When the Σ33 (225)[1-10] symmetric tilt grain boundary in fcc Cu is calculated with r²SCAN + Landauer transport (remark: this method missed its lab check; may include another fault beside the boundary; a lower structure may exist; may depend on the cell's size; the boundary changed form in its last relaxation), the specific resistance (resistance × area) is 0.102 fΩ m², the R̄ is 10.4 % and the Landauer conductance per unit cross-sectional area is 1.015 ×10¹⁵ S/m².
When the Al-rich (1 0 0) antiphase boundary with displacement vector 1/2[1 $\bar{1}$ 1] in CsCl-type OsAl is calculated with LAK + Landauer transport (remark: the same calculation in r2SCAN missed its lab check on pure metals' clean boundaries), the specific resistance (resistance × area) is 2.95 fΩ m², the R̄ is 78.7 % and the Landauer conductance per unit cross-sectional area is 0.2668 ×10¹⁵ S/m².
When the asymmetric 22.6° grain boundary (13 -11 3)/(7 13 -9) (Σ13) in CsCl-type NiAl is calculated with LAK + Landauer transport (remark: the same calculation in r2SCAN missed its lab check on pure metals' clean boundaries), the specific resistance (resistance × area) is 0.699 fΩ m², the average probability that an electron coming from the (13 $\bar{1}$1 3) grain is reflected is 41.9 %, the average probability that an electron coming from the (7 13 $\bar{9}$) grain is reflected is 42.7 % and the Landauer conductance per unit cross-sectional area is 0.6056 ×10¹⁵ S/m².
When the stacking fault on (1 1 0) with displacement vector 1/4[1 -1 1] in C11b MoSi2 is calculated with r²SCAN + Landauer transport (remark: this method missed its lab check on pure metals' clean boundaries; sensitive to the cell, as the crystal has few channels), the specific resistance (resistance × area) is 44.4 fΩ m², the R̄ is 83.5 % and the Landauer conductance per unit cross-sectional area is 0.01878 ×10¹⁵ S/m².
We ran LAK + Landauer transport on the C54 TiSi2(001) / 4 atomic planes of Mo2N (fcc metal with ordered N in half of its octahedral holes)(001) / C54 TiSi2(001) junction (stack read upward, surface cells matched 7:8:7, imposed strain up to 2%, close-packed-row misorientation 14° at the first interface and 14° at the second, lattice constants increasing from a to c) (remark: the same calculation in r2SCAN missed its lab check on sharp joins of pure metals; an idealized interface) and found that its specific resistance (resistance × area) is 4.26 fΩ m², its R̄ is 69.4 % and its Landauer conductance per unit cross-sectional area is 0.1632 ×10¹⁵ S/m².
We ran PBEsol + Landauer transport on the Σ29 (423)[11-2] symmetric tilt grain boundary in CsCl-type IrAl (remark: the same calculation in r2SCAN missed its lab check on pure metals' clean boundaries; may not be converged) and found that its specific resistance (resistance × area) is 8.08 fΩ m², its R̄ is 72.5 % and its Landauer conductance per unit cross-sectional area is 0.08973 ×10¹⁵ S/m².
When the bcc W(110) / 4 atomic planes of Mo2N (fcc metal with ordered N in half of its octahedral holes)(001) / bcc W(110) junction (written from the bottom layer up, lattice-matched with 8:3:8 surface cells, strains up to 2.7%, close-packed rows misoriented by 8° at the lower interface and 8° at the upper) is calculated with PBEsol + SOC + Landauer transport (remark: the same calculation in r2SCAN missed its lab check on sharp joins of pure metals; an idealized interface; a layer is distorted or partly rebuilt), the specific resistance (resistance × area) is 2.89 fΩ m², the R̄ is 69.3 % and the Landauer conductance per unit cross-sectional area is 0.2400 ×10¹⁵ S/m².
When the (11$\bar{2}$5)[1$\bar{1}$00] symmetric tilt GB in hcp Re is calculated with r²SCAN + Landauer transport (remark: this method missed its lab check; may not be converged), the specific resistance (resistance × area) is 1.00 fΩ m², the R̄ is 58.1 % and the Landauer conductance per unit cross-sectional area is 0.5785 ×10¹⁵ S/m².
When the Co-rich antiphase boundary on (1 1 1) with displacement vector 1/2[1 0 0] in fluorite CoSi2 is calculated with PBEsol + Landauer transport (remark: the same calculation in r2SCAN missed its lab check on pure metals' clean boundaries), the specific resistance (resistance × area) is 1.45 fΩ m², the R̄ is 54.7 % and the Landauer conductance per unit cross-sectional area is 0.3774 ×10¹⁵ S/m².
When the asymmetric (5 $\bar{1}$ 2)/(2 $\bar{1}$ $\bar{1}$) GB with 42° misorientation in MnP-type RhSi is calculated with PBEsol + Landauer transport (remark: the same calculation in r2SCAN missed its lab check on pure metals' clean boundaries; a lower structure may exist; may not be converged; sensitive to the cell, as the crystal has few channels), the specific resistance (resistance × area) is 7.57 fΩ m², the average probability that an electron coming from the (5 $\bar{1}$ 2) grain is reflected is 58.1 %, the average probability that an electron coming from the (2 $\bar{1}$ $\bar{1}$) grain is reflected is 67.7 % and the Landauer conductance per unit cross-sectional area is 0.08316 ×10¹⁵ S/m².
We ran r²SCAN + Landauer transport on the Σ75 (7-51)[11-2] symmetric tilt grain boundary in bcc Mo (remark: this method missed its lab check; may not be converged) and found that its specific resistance (resistance × area) is 0.681 fΩ m², its R̄ is 44.6 % and its Landauer conductance per unit cross-sectional area is 0.6555 ×10¹⁵ S/m².
We ran PBEsol + Landauer transport on the Pd3Si-terminated Fe2P-type Pd2Si(0001) / 7 atomic planes of N-terminated rock-salt TiN(111) / Pd3Si-terminated Fe2P-type Pd2Si(0001) junction (layers given from bottom to top, coincidence supercell of 3:13:3 surface cells, strain ≤ 2.6%, close-packed directions rotated by 7° then 7° from one crystal to the next, leads in twin orientation) (remark: the same calculation in r2SCAN missed its lab check on sharp joins of pure metals; an idealized interface) and found that its specific resistance (resistance × area) is 6.67 fΩ m², its R̄ is 76.2 % and its Landauer conductance per unit cross-sectional area is 0.1143 ×10¹⁵ S/m².
We ran r²SCAN + Landauer transport on the Σ9 (114)[1-10] symmetric tilt grain boundary in bcc Nb (remark: this method missed its lab check; a lower structure may exist) and found that its specific resistance (resistance × area) is 0.684 fΩ m², its R̄ is 56.7 % and its Landauer conductance per unit cross-sectional area is 0.8298 ×10¹⁵ S/m².
We ran PBEsol + Landauer transport on the Σ49 (853)[-111] symmetric tilt grain boundary in fcc Rh (remark: the same calculation in r2SCAN missed its lab check) and found that its specific resistance (resistance × area) is 0.476 fΩ m², its R̄ is 52.2 % and its Landauer conductance per unit cross-sectional area is 1.097 ×10¹⁵ S/m².
When the asymmetric 26.5° grain boundary (7 -12 4)/(-13 -6 2) (Σ19) in CsCl-type RuAl is calculated with PBEsol + Landauer transport (remark: the same calculation in r2SCAN missed its lab check on pure metals' clean boundaries; a form of nearly equal energy has another resistance), the specific resistance (resistance × area) is 1.23 fΩ m², the average probability that an electron coming from the (7 $\bar{1}$2 4) grain is reflected is 62.8 %, the average probability that an electron coming from the ($\bar{1}$3 $\bar{6}$ 2) grain is reflected is 62.1 % and the Landauer conductance per unit cross-sectional area is 0.5070 ×10¹⁵ S/m².
When the Σ11(113)[1$\bar{1}$0] symmetric tilt GB in fcc Au is calculated with PBEsol + Landauer transport (remark: the same calculation in r2SCAN missed its lab check), the specific resistance (resistance × area) is 0.0727 fΩ m², the R̄ is 5.99 % and the Landauer conductance per unit cross-sectional area is 0.8243 ×10¹⁵ S/m².